{"compound": "lanthanum lutetium oxide", "space_group": "C2/m", "method": "r2SCAN", "cell volume per atom [Å³ per atom]": 14.7}
{"compound": "TiSiN2O", "space_group": "Cc", "system": "uniaxially strained by -0.5% along [001]", "method": "PBE+rVV10L", "calculated lowest direct band-gap energy E_dir [eV]": 2.515}
{"compound": "Al3YO6", "space_group": "R3", "system": "uniaxially strained by +0.8% along [0001]", "method": "HSE06@PBE", "calculated bandgap [eV]": 6.99}
{"compound": "ZrSnSr2S2O4", "space_group": "I4/m", "method": "MACE-MPA-0 (machine-learned potential)", "cell volume per atom [Å³ per atom]": 17.1}